RPBE//r2SCAN+rVV10 run on fluorinated α-Al2O3(0001) with 10.2 F/nm², ligand transfer F* + Zn(C2H5)2 → C2H5* + ZnF(C2H5), which hands C2H5 to a top Al atom (originally bonded to 2 O and 2 F), A = 1.37 nm² per surface cell (remark: r2SCAN+rVV10 missed its lab check on barriers; a more strongly bound state lies off this path; the starting site has a lower form) finished: overall activation barrier including product desorption (maximum energy increase from any state to a subsequent one) = 0.57 eV